We ran r2SCAN on P substituting for Ni at the (011) twin boundary in MnP-type NiSi (substituting for Ni 2.7 Å from the boundary plane, one solute atom per 0.66 nm²) (remark: not checked against measurements) and found that its segregation energy from a substitutional site in bulk NiSi (negative if bound) is -0.43 eV.